First-principles data

With r2SCAN with semicore states, we obtain for an O atom (bonded to 1 In and 3 Ga at 1.88 to 2.46 Å) in a-InGaZnO$_{4}$ obtained at a quenching rate of 270 K ps⁻¹ (quenched sample no. 4, free of defects) (remark: such values missed their lab check; a learned potential made the glass) a ¹⁷O quadrupole coupling constant (C_Q) of 3.67 MHz.